{"compound": "trigermanium tetranitride (Ge3N4)", "space_group": "I-43d", "method": "GGA-PBEsol", "remark": "doubtful: two programs disagree under PBEsol", "orientation-averaged phonon thermal conductivity at 300 K [W/m-K]": 66.56, "average κ_L at 300 K (isotopically pure) [W/m-K]": 75.57}
{"compound": "NbPtCu4", "space_group": "F-43m", "system": "+0.8% biaxial strain in the (110) plane", "method": "r²SCAN", "remark": "without LO-TO splitting", "highest Γ-point phonon frequency [1/cm]": 374}